First-principles data

Task: estimate the PBEsol+SOC result for hcp gold (+1.6% biaxial strain in the (11-20) plane, other dimensions held) (remark: doubtful).
Answer: density of states within about 0.2 eV of the Fermi energy 0.347 states/eV per atom

Task: estimate the CHGNet 0.3.0 (machine-learned potential) result for AuSbSSe (Amm2) (at 1 GPa).
Answer: volume 22.1 Å³ per atom

Q: What does PET-MAD-S 1.6 (machine-learned potential) give for ordered Sn0.25Si0.25Ge0.5 (R3m) (+2.4% uniaxial strain along [0001])?
A: The energy relative to the unstrained structure is 4.983 meV/atom and the uniaxial tensile stress (negative in compression) is 2.608 GPa.

Task: estimate the PBEsol+D3(BJ) result for beta-magnesium arsenide (P-3m1).
Answer: ΔHf -0.61 eV/atom
When Mg3As2 (phase not stated) is measured, the formation enthalpy is -371.5 kJ/mol (298 K).